DFT results

Q: What does r²SCAN give for the (30-31) surface of CaRh<sub>3</sub>B<sub>2</sub> [P6/mmm]?
A: The work function is 3.79 eV.

Q: What does r²SCAN give for the (11-20) surface of Fe<sub>3</sub>AlC [R-3m]?
A: The work function is 4.43 eV.

Q: What does r²SCAN give for the (221) surface of TaZn<sub>3</sub> [Pm-3m]?
A: The work function is 4.33 eV.

Q: What does r²SCAN give for the (11-24) surface of GdZnGa [P6<sub>3</sub>/mmc]?
A: The work function is 3.53 eV.